formula	symmetry	case	functional	remark	log₁₀ K_pair at 100 °C (dilute-limit equilibrium ratio of pair concentration to the product of isolated-solute concentrations, all per host atom)	log₁₀ K_pair at 400 °C (dilute-limit equilibrium ratio of pair concentration to the product of isolated-solute concentrations, all per host atom)
Cu	Fm-3m	C-Cl pair (interstitial C and Cl on Cu's site), 108-site supercell	r2SCAN	not checked against measurements; only an order of magnitude, with no vibrational entropy	4.0	2.7